CuIr5S8 (space group F-43m) by r2SCAN meta-GGA → E_f -0.41 eV atom⁻¹
AgBiF4 (space group No. 109) by r2SCAN meta-GGA → E_f -2.04 eV atom⁻¹
alpha-hafnium nitride iodide by r2SCAN+rVV10 → E_f -1.68 eV atom⁻¹
SrAu9Bi2 (space group R-3m) by r2SCAN meta-GGA → E_f -0.23 eV atom⁻¹